DFT results

At the rev-vdW-DF2 with HSE06 band edges level, the point defect K_{i} in cubic MgZn7Se8 [F-43m, No. 216] (chemically ordered alloy, elemental reservoirs (Δμi = 0 for all species)) (remark: a lower state may be missing; not checked against measurements) shows a formation energy with the Fermi level at midgap of 1.05 eV and a most stable charge state with the Fermi level at midgap of 1 e.
According to r²SCAN ΔSCF on r²SCAN+rVV10 geometries, a surface Cu atom (bonded to O, and to N of the adsorbate; 0.4 Å below the adsorbate-free surface's top heavy atom) beside reacted SiH2(NEt2)2 (split into C8H21N2Si (on Cu and O) and H (on Cu)) on Cu2O(111) (clean surface) (0.81 nm⁻² coverage) (remark: its lab check passed, but had no case like this; another termination may be more stable; the surface is metastable, as it has a lower form; includes a rearrangement of the slab; its calibration, in a metal, may not carry over; other products may be lower; less sure for a transition metal in a compound) has a Cu 2p3/2 core ionization energy (relative to the vacuum level of the surface with no adsorbate, calibrated using one experimental peak) of 938.05 eV.
At the ωB97X-D3(BJ) level, gaseous MoO(OH)Br2F shows a magnitude of the dipole moment of 2.70 D.
According to r²SCAN ΔSCF, an O atom (of a hydroxyl; neighbours Zn at 2.01 Å (which has 4 O), Zn at 2.10 Å (5 O), Zn at 2.11 Å (4 O); H at 0.974 Å; 0.97 Å from the defect) at interstitial H (charge -1; as a hydroxyl; nearest metals Zn at 2.4 Å, Zn at 2.4 Å, Zn at 2.6 Å, Zn at 2.8 Å and In at 2.9 Å) in non-crystalline In-Zn oxide of metal composition In:Zn = 1:5 (remark: a learned potential made the glass; it may ionize in a larger cell; metals trap two of the electrons, and in HSE06 such forms are almost never as stable as charge +1; without the cell's charged background, about 0.2 eV higher per unit of positive charge) has a ΔBE(O 1s) relative to the O mean in the defect-free film of 1.73 eV.
According to DD-r²SCAN, the point defect Fe_{i} in sapphire (aluminium oxide) (energetically preferred configuration in each charge state) (remark: the spin is unsure; not checked against measurements) has a charge-state +2 relaxation volume, Fermi level pinned to the valence band edge of 10.4 Å^3, a relaxation volume at charge +2, Fermi level at the bottom of the conduction band of 26.5 Å^3, a linear strain dependence of the formation energy under in-plane biaxial tension on (001), defect charge +2, Fermi level pinned at the valence band edge of 29 meV/% and a strain derivative of the defect formation energy under uniaxial tension along [100], charge state +2, Fermi level at the VBM of 10 meV/%.
According to BEEF-vdW on rev-vdW-DF2 geometries, an ordered monolayer of the phosphonic acid C7H9O3P (R-PO(OH)2 → RPO3H* + ½ H2, R = benzyl) on bare Co(0001) surface (remark: this kind of calculation missed its lab check) has a grafting density giving the lowest per-molecule energy (of 3.17, 3.81 and 4.76) of 3.81 molecules/nm².
According to DFT (r2SCAN), a Ga atom (bonded to 5 O; 3.78 Å from the defect) at an O vacancy (charge +2; the missing O was bonded to 3 Ga; nearest metals Ga at 1.7 Å, Ga at 2.1 Å, Ga at 2.8 Å, Ga at 3.1 Å and Ga at 3.6 Å) in Ga2O3 with an amorphous structure (remark: not checked against measurements; a learned potential made the glass; includes a lasting rearrangement of the glass; without the cell's charged background, about 0.2 eV higher per unit of positive charge; with the core hole its sign may differ) has an initial-state ΔBE(Ga 1s) vs. the Ga mean in the defect-free film of -0.14 eV and a defect-induced initial-state shift in the Ga 1s binding energy of the same atom of 0.18 eV.
At the B3LYP-D4/C-PCM level, aqueous Ti(OH)3-NHTi(OH)3 (before any attack on the bond shown by the dash) shows a Ti-N bond distance (bond to the leaving group) of 2.113 Å.
At the RPBE on r²SCAN geometries level, iridium diffusing by the vacancy mechanism in cubic ruthenium monosilicide [Pm-3m, No. 221] (substitutional on the Ru site, paired with V_Ru) (remark: the same calculation in r2SCAN missed its lab check; an upper bound) shows an Ea for diffusion at constant cv of 3.50 eV.
At the DFT (PBEsol) level, the band of the Si-O stretch of OH bonded to Si (mixed with the bend of OH bonded to Si; motion of the slab's own bonds; the higher in wavenumber of 2 such; one mode per cell) at the reacting site before the step O-H* + Hf(NEtMe)4 → O-Hf(NEtMe)3* + HNEtMe on a-SiO2 terminated by OH at an areal density of 4.1 nm⁻² (1.5 nm² supercell) (remark: not checked against measurements; one small patch, and a learned potential made the glass; rough, from few k-points) shows an IR band intensity per simulation cell (sum over both field directions parallel to the surface) of 41 km/mol.
At the HSE06 on r²SCAN geometries level, an O atom (bonded to 2 In and 1 Ga; 3.39 Å from the defect) at an O vacancy (charge +2; the missing O was bonded to 2 In and 2 Zn; nearest metals In at 2.3 Å, In at 2.5 Å, Zn at 2.5 Å, Zn at 2.7 Å and Zn at 2.8 Å) in amorphous phase of In-Ga-Zn-O with 5:1:3 cation stoichiometry (remark: such values missed their lab check; a learned potential made the glass; includes a lasting rearrangement of the glass) shows a ¹⁷O quadrupolar coupling constant C_Q of 4.31 MHz.
At the PBEsol on HSE06 geometries level, the (Li_{Zn}–W_{In}) defect complex in monoclinic indium gallium zinc oxide [P2/m, No. 10] (Ga and Zn ordered in rows, charge 0, spin 1, on the In site with 6 O at a mean 2.19 Å, about C1 symmetry, nucleus: Ga with 5 O at 1.84 to 2.17 Å, 3.59 Å from the atom with the most spin) (remark: sensitive to the k-mesh) shows a ⁶⁹Ga quadrupole coupling constant of 18.0 MHz and a Voronoi spin population of the atom of 0.001 electrons.
According to r²SCAN+rVV10, a surface Si atom (bonded to F and 2 Si, and to F of the adsorbate; 1.5 Å below the adsorbate-free surface's top heavy atom) beside reacted NF3 (split into N (on Si) and 3 × F (on Si)) on Si(100)-(2×1) with the dangling bond of every dimer atom saturated by one F (0.85 nm⁻² coverage) (remark: other products may be lower) has an interatomic distance between bonded Si and F atoms of 1.60 Å, a Si-Si bond distance of 2.34 Å and a silicon–fluorine bond distance to the adsorbate of 1.59 Å.
At the DD-r²SCAN level, the (Mg_{Si}–Vac_{Si}) defect complex in 4H-carborundum (at the h site of Si and the k site of Si, spin moment 2 μB in charge state -2 and 3 μB in charge state -3) (remark: the same atoms are lower as another defect; the spin is unsure; may be a broken-symmetry spin state; the pair isn't bound at some charges; such values missed their lab check) shows an emission linewidth at 0 K for electron capture by the -2 charge state of 0.33 eV and a 0 K emission peak width (FWHM) for capture of a VBM hole by the -3 charge state of 0.33 eV.
According to PBEsol on HSE06 geometries, vanadium (V, which isn't a vacancy) on Si's site in beta-Si3N4 [P63/m] (charge -2, spin 3/2, about Cs symmetry, nucleus: Si with 4 N at 1.64 to 1.75 Å, 3.14 Å from the atom with the most spin) (remark: the isotropic part lacks core polarization) has a ²⁹Si isotropic hyperfine coupling constant of -6.62 MHz and a ²⁹Si anisotropic hyperfine parameter b (with A∥ = a + 2b) of 0.58 MHz.
According to a collision-limit estimate on PBE0-D3(BJ), the gas-phase reaction Al(GeH3)Cl2 → AlCl2 + GeH3 (remark: not checked against measurements) has a maximum possible log10 k∞ at 200 °C, k∞ in s⁻¹ of -13.1, a maximum possible log10 k∞ at 300 °C, k∞ in s⁻¹ of -7.7 and a maximum possible log10 k∞ at 400 °C, k∞ in s⁻¹ of -4.0.